Calculated properties

At the r²SCAN level, LiO<sub>2</sub> in Cmc2<sub>1</sub> (remark: the magnetic order is undecided) shows a maximum local moment m<sub>max</sub> of 0.34 μB, a saturation magnetization of 0.44 T, a magnitude of the spin polarization at the Fermi level of 100 % and an energy change from FM to the most stable non-FM ordering of 3 meV per magnetic atom. According to r²SCAN, Zr<sub>3</sub>Al<sub>3</sub>N in Fd-3m has an atomic volume of 16.5 Å^3/atom. At the Boltzmann equation in r2SCAN level, Be2SiO4 in R-3 (temperature: 300) shows a mean κ<sub>lat</sub> at room temperature obtained by solving the phonon Boltzmann equation with r2SCAN force constants of 60.90 W/(m K), a lowest directional κ<sub>L</sub> at room temperature (r2SCAN, phonon BTE) of 50.93 W/(m K), a r2SCAN Boltzmann-transport lattice thermal conductivity anisotropy (highest/lowest direction) at room temperature of 1.59, an average phonon linewidth-to-frequency ratio at room temperature from the Boltzmann transport equation with r2SCAN of 0.31 % and a fractional contribution of intermode tunnelling to κ<sub>ph</sub> at room temperature from the phonon Boltzmann equation in r2SCAN of 1.44 %. According to r2SCAN+rVV10, ZrTc<sub>2</sub>Zn in Fm-3m has a magnetic moment of 0.00 μ_B/atom. According to r²SCAN, La<sub>4</sub>Ir<sub>6</sub>O<sub>19</sub> in I23 (nonmagnetic calculation) has a formation energy per atom of -1.89 eV atom⁻¹. At the r2SCAN+U level, the (0001) surface of RbCoMn<sub>2</sub>O<sub>6</sub> in P-31m shows an ionization potential of 3.40 eV. At the PBEsol level, HfTiPt<sub>4</sub>Zn<sub>2</sub> in P4/mmm shows a mass density of 15.72 g/cm^3, an energy relative to competing phases of 11 meV atom⁻¹ and a density of states at the Fermi level of 0.19 per eV per atom. According to r²SCAN, half-Heusler LuNiSb in F-43m has a bulk modulus of 106 GPa.